Q: What does r2SCAN+rVV10 give for Cs$_3$LiPu$_2$Cl$_9$ (P-3m1, #164)?
A: The magnetic moment per atom is 0.73 μB per atom.

Q: What does r2SCAN+U give for Sr$_4$Cu$_6$F$_{19}$ (I23, #197)?
A: The magnetic moment per atom is 0.17 μB per atom.

Task: estimate the r2SCAN+rVV10 result for Rb$_3$As$_2$ (C2/c, #15).
Answer: magnetic moment per atom 0.20 μB per atom

Task: estimate the r²SCAN result for Rb$_3$Gd(BO$_3$)$_2$ (P-3m1, #164).
Answer: magnetic moment per atom 0.58 μB per atom

Task: estimate the r²SCAN result for Ni$_4$Pt$_5$ (I4/mmm, #139).
Answer: magnetic moment per atom 0.53 μB per atom

Q: What does r²SCAN give for NiRhPdPt (I-4m2, #119)?
A: The magnetic moment per atom is 0.71 μB per atom.

Task: estimate the r2SCAN+U+rVV10 result for CsFeCrCl$_6$ (C2, #5).
Answer: magnetic moment per atom 0.00 μB per atom

Q: What does r²SCAN give for WMoCr (I4mm)?
A: The magnetic moment per atom is 0.00 μB per atom.

Task: estimate the r²SCAN result for IrWO$_6$ (P2$_1$/c, #14).
Answer: magnetic moment per atom 0.00 μB per atom

Task: estimate the r2SCAN+U+rVV10 result for RbCo$_2$PdBr$_8$ (P-1, #2).
Answer: magnetic moment per atom 0.42 μB per atom

Task: estimate the r2SCAN+U result for K2VCl4F2 (C2/m).
Answer: magnetic moment per atom 0.00 μB per atom

Q: What does r²SCAN give for V$_{12}$MnGe$_3$ (Pmmm, #47)?
A: The magnetic moment per atom is 0.06 μB per atom.